{"compound": "SnAu", "space_group": "Pm-3m, No. 221", "method": "HSE12", "calculated energy gap [eV]": 0.00, "experiment": "SnAu (B8_1, P63/mmc): band gap 0 eV (a metal, no gap)"}
{"compound": "Ge3Sn3Si2", "space_group": "Cm, No. 8", "system": "under biaxial strain of +1% in the (001) plane", "method": "GFN1-xTB (tight binding)", "strain energy [meV atom⁻¹]": 1.346, "average in-plane stress (tensile positive) [GPa]": 0.807}
{"compound": "ZrCoSi", "space_group": "Pnma, No. 62", "system": "under biaxial strain of +1.5% in the (100) plane", "method": "r²SCAN", "mean density of states in a window of roughly ±0.4 eV centred on EF [states/eV per atom]": 0.677, "strain energy [meV atom⁻¹]": 7.445, "average in-plane stress (tensile positive) [GPa]": 5.244}
{"compound": "Zr2PbP", "space_group": "P63/mmc, No. 194", "system": "(10-10) biaxial strain, ε∥ = -1.5%, ε⊥ = 0", "method": "GGA-PBEsol", "strain energy [meV atom⁻¹]": 7.023, "average in-plane stress (tensile positive) [GPa]": -3.733}
{"compound": "FeRh2Al3", "space_group": "P4/mmm, No. 123", "method": "r²SCAN", "remark": "without LO-TO splitting", "highest phonon wavenumber at q = 0 (without LO–TO splitting) [1/cm]": 404}
{"compound": "Cs2TlBr3", "space_group": "Immm, No. 71", "method": "CAM-B3LYP", "calculated minimum vertical band gap [eV]": 7.537}
{"compound": "Hf3TiIr6", "space_group": "Amm2", "method": "PET-OMat-S (machine-learned potential)", "min. optical phonon freq. at Γ (imag. as negative) [1/cm]": -37.84}
{"compound": "K4ThO4", "space_group": "C2/m, No. 12", "method": "mBEEF", "remark": "doubtful: it includes the strain energy of another functional's geometry", "enthalpy of formation [eV per atom]": -2.25}
{"compound": "Ga3Al2N2Sb3", "space_group": "Cm, No. 8", "method": "GGA-PBEsol", "volume per atom [Å^3/atom]": 19.9}
{"compound": "Pb3Be2S5", "space_group": "C2/m", "method": "GGA-PBEsol", "enthalpy of formation [eV per atom]": -0.47}
{"compound": "Li2HgGeS2Se2", "space_group": "Fmm2, No. 42", "system": "(001) biaxial strain, ε∥ = +2%, ε⊥ = 0", "method": "SCAN+rVV10", "remark": "doubtful", "orientationally averaged effective hole mass (harmonic average) [m0]": 1.154}
{"compound": "ZrCu4Cd", "space_group": "F-43m, No. 216", "system": "at the lattice parameters of ZrCu4Zn", "method": "HSE12", "mean density of states in a window of roughly ±0.2 eV centred on EF [states/eV per atom]": 0.095}